Calculated properties

compound, space group, case, theory, remark, result
GaAs (F-43m) with 6.25% of the As atoms replaced by Sn (1.4×10²¹ cm⁻³), -, "periodic dopants in the neutral charge state, lattice vectors of the r2SCAN-relaxed undoped host, spin-orbit effects omitted", TASK on r2SCAN geometries, the same calculation in HSE06 missed its lab check, Burstein–Moss shift of the undoped host at the same hole concentration in the rigid-band approximation 0.637 eV; rigid-band m*_opt of the dopant-free host at matched hole concentration 0.425 mₑ; rigid-band unscreened plasma energy of the pristine host at equal hole density 2.11 eV
one Ag interstitial in FSG (SiOF) with 7% F, -, "charge 0 e, most stable site in each amorphous cell, cell-averaged", DFT (r2SCAN), the glass is a bond-switching model, Bader partial charge of silver 0.12 e; total spin magnetic moment 1 μB
splitting of Si(CH3)(OH)2–OSiH3 (a cluster mimicking low-k organosilica) at the Si–O bond by HF under aqueous conditions, -, "explicit solvation by 4 further H2O, 1 mol dm⁻³ etchant, by an associative mechanism", r2SCAN-D4/SMD//B3LYP-D4, this method missed its lab check, "reactant-complex free energy at 25 °C, referenced to the free reactants 11.4 kJ/mol; ΔG of TS1 for Si-F bond formation at 25 °C with respect to the separate reactants 59.4 kJ/mol; relative free energy ΔG of the adduct IM1 at 25 °C (separated reactants taken as zero) 48.4 kJ/mol; Gibbs free energy of the second intermediate (adduct) relative to the separated reactants at 25 °C 47.5 kJ/mol; ΔG of the product complex vs. separated reactants (25 °C) 5.6 kJ/mol"
uncoated rutile-phase GeO2(110), -, "ordered monolayer of the thiol C8H18S (R-SH → RS* + H*, R = octyl, H* on a surface anion), molecular coverage 2.8 nm⁻², 1 per periodic cell", optB88-vdW on rev-vdW-DF2 geometries, this kind of calculation missed its lab check; sensitive to the slab's thickness; such changes were mostly too negative, "surface-dipole contribution to the work function change on coating (vacuum-level step, no band bending) -1.78 eV"
the transition state of the gas-phase protolysis TiFI3 + HF → TiF2I2 + HI, -, singlet path, ωB97X-D3(BJ), -, distance between the H and I atoms of the bond being made 1.81 angstrom; Mayer bond order of the incipient H···I bond 0.58
Si dangling bond (backed by two O and one Si) with added O near the interface of SiO2 on Si0.75Ge0.25(110) strained to Si, -, "in the amorphous SiO2, 1.4 Å away from interface 1", hybrid DFT (HSE06), one site in one model; the passivant also bonds to other atoms, "M_tot (spin) for charge state -1 0.00 μB; length of the shortest bond formed by the O atom, with Si, charge state -1 1.596 angstrom; IAO-based partial atomic charge on O at total charge -1 -0.92 e"
an extra C atom in amorphous MoN, -, "mean over cells, without zero-point energy", PBEsol on rescaled r2SCAN geometries, "not checked against measurements; a most stable site has a host atom moved to another place, and a lower one may have been missed; a learned potential made the glass", "ΔE_sol per atom at the most stable site, referenced to diamond 0.11 eV"
gaseous SbH(NEt2), -, name: (diethylamido)hydridoantimony, ωB97M-V//ωB97X-D3(BJ), not checked against measurements, adiabatic electron affinity (AEA) 1.13 eV
surface site with coordination number 5 on α-AlF3(01-12), -, "ligand transfer F* + SiCl(CH3)3 → Cl* + SiF(CH3)3, which hands Cl to a top Al atom (originally bonded to 5 F), periodic surface cell, 1.92 nm² in area", r2SCAN+rVV10, this method missed its lab check on barriers, Ea from the adsorbed state 0.61 eV; energy of the transition state relative to the isolated reactants -0.54 eV; backward barrier from the adsorbed product state 0.66 eV
"C-doped m-HfO2 (P21/c), 1.56% of anion sites substituted, with 1.56% compensating O vacancies", -, unstrained Hf32CO62 supercell, hybrid DFT (HSE06), not checked against measurements, computed VBM–CBM gap (counting any defect levels) 3.70 eV
β-Si3N4(0001) with respective NH2 and NH surface densities of 6.0 and 6.0 nm⁻², -, "reaction N-Zr(NMe2)3* + N2H4 → N-Zr(NMe2)2(NHNH2)* + HNMe2 (co-reactant's ligand exchange; following N-H* + Zr(NMe2)4 → N-Zr(NMe2)3* + HNMe2; the grafted Zr is bonded to one NH and one NH2 of the surface), simulation box cross-sectional area: 1.50 nm2", RPBE//r2SCAN+rVV10, r2SCAN+rVV10 missed its lab check on barriers, activation energy Ea measured from the adsorbed state 1.34 eV; ΔE‡ relative to separated reactants 1.06 eV; backward activation energy from the adsorbed product complex 0.51 eV
tantalum interstitial in amorphous W50Si20N30, -, "largest-void insertion with ionic relaxation, mean of the per-site values", DFT (r2SCAN), "not checked against measurements; a learned potential made the glass; an estimate, as the glass settled further at some sites", E_sol (ref. bulk Ta) -0.97 eV
individual Zr atom on the (100) surface of Al, -, -, transition-state theory on r2SCAN+rVV10, this method missed its lab check on barriers, site-to-site jump frequency per path along the easiest direction at 25 °C 0.87 s⁻¹; site-to-site jump frequency per path along the easiest direction at 100 °C 300 s⁻¹; site-to-site jump frequency per path along the easiest direction at 250 °C 230000 s⁻¹; site-to-site jump frequency per path along the easiest direction at 400 °C 9e+06 s⁻¹
α-cristobalite SiO2(101) surface with 2.4 OSi(CH3)3 and 2.4 OH groups per nm², -, "O atom (in C5H5F3O2; bonded to H and C; donating an H bond to O) of reacted trifluoroacetylacetone (enol) (turned into C6H8F3O2 (with CH3 from the slab, on Si)), coverage 0.61 × 10¹⁴ cm⁻²", r2SCAN on r2SCAN+rVV10 geometries, one of several forms of this termination; other products may be lower, "Bader effective charge of oxygen in the ground state -1.20 e; QTAIM charge of O in the presence of the core hole, including the hole's charge -0.71 e; number of electrons gained by the adsorbate on core-hole formation from Bader analysis, which overestimates the charge transfer 0.15"
amorphous Ga-Zn-O with Ga:Zn = 1:1, -, "O atom (bonded to 1 Ga and 3 Zn; 3.20 Å from the defect) at an O vacancy (charge +2; the missing O was bonded to 2 Ga and 2 Zn; nearest metals Ga at 2.2 Å, Zn at 2.4 Å, Zn at 2.5 Å, Ga at 2.6 Å and Ga at 3.2 Å)", HSE06 on r2SCAN geometries, such values missed their lab check; a learned potential made the glass, oxygen-17 quadrupolar coupling C_Q 2.51 MHz
amorphous InGaZnO4 with 6.9 OH per nm², -, "band of the skeletal bend at SiH2 bonded to N and O (mixed with the skeletal bend at C bonded to three C and N; rock of CH3 bonded to C; one mode per cell) at the reacting site before the step O-SiH2(NHtBu)* + H2O → O-SiH2(OH)* + tBuNH2 (earlier: SiH2(NHtBu)2 binds at O-H and loses NHtBu as tBuNH2), 1.2 nm² cell", rev-vdW-DF2, "such values missed their lab check in r2SCAN+rVV10; one small patch, and a learned potential made the glass", harm. freq. 495 1/cm
2H-MoTe2, P63/mmc, interstitial Au, r2SCAN+rVV10 with HSE06 band edges, a lower state may be missing; a charge may not be stable; such peaks were too low in GaN, luminescence peak if a centre of charge 0 captures a hole radiatively 0.77 eV
gallium(III) arsenide (GaAs), F-43m, "periodically ordered alloy containing 1 Sn_Ga per 8 Ga lattice sites, Ga7SnAs8 (F-43m), uncharged cell, stretched in the [111] direction with all other strains free to relax", DFT (r2SCAN), -, E_strain at tensile strain ε = 1% 0.5 meV/atom; E_strain at tensile strain ε = 2.5% 3.3 meV/atom; E_strain at tensile strain ε = 5% 14.8 meV/atom; E_strain at tensile strain ε = 7.5% 34.7 meV/atom; E_strain at tensile strain ε = 10% 62.0 meV/atom; E_strain at tensile strain ε = 12.5% 95.2 meV/atom
rhodium interstitial in amorphous TiO2, -, EF − E_VBM = Eg/2, HSE06 on r2SCAN geometries, not checked against measurements; a learned potential made the glass, most stable charge state 3 e
the gas-phase reaction MoH2Cp2 + Si(OH)(CH3)(OSiH3)2 → MoH(OSi(CH3)(OSiH3)2)Cp2 + H2, -, second reactant: a molecular model of a silanol beside a methyl; surface modeled: a low-k organosilicate, ωB97M-V//ωB97X-D3(BJ), not checked against measurements, enthalpy of the singlet transition state relative to the separated reactants at 298 K 161.5 kJ/mol
reaction Al(CH3CH(CH2)CH3)(Me-amd)* → Al(Me-amd)* + CH3CH(CH2)CH3* on Al-terminated Ni2Al3(10-11), -, "Me-amd: N,N'-dimethylacetamidinate", r2SCAN+rVV10//rev-vdW-DF2, the same calculation in rev-vdW-DF2 missed its lab check, energy barrier for the surface reaction from the adsorbed initial state 1.80 eV
amorphous Ga-Zn-O with Ga:Zn = 1:5, -, "11 O atoms (those within 4 Å of the defect) at interstitial H (charge -1; as H on metal; nearest metals Zn at 1.6 Å, Ga at 2.6 Å, Zn at 2.7 Å, Zn at 3.0 Å and Ga at 3.0 Å)", DFT (r2SCAN), "not checked against measurements; a learned potential made the glass; usually not the lowest form at this charge; includes a lasting rearrangement of the glass; without the cell's charged background, about 0.2 eV higher per unit of positive charge", average initial-state O 1s BE shift vs. the same atoms in the defect-free cell -0.05 eV
bulk SrF2, Fm-3m, etch reaction SrF2(s) + 2 pyridine(g) → SrF2(py)2(g) (py = pyridine), rev-vdW-DF2//r2SCAN+rVV10, only r2SCAN+rVV10 has a lab check's verdict, energy of the overall reaction per atom removed 2.47 eV
bilayer of H-MoSeTe (Se-Mo-Te from the bottom) in AbA BcB stacking, -, "site order: bottom to top, uppercase = anion", optB86b-vdW, not checked against measurements, valence band edge referenced to the upper vacuum level -4.449 eV; conduction band minimum relative to the top vacuum level -3.603 eV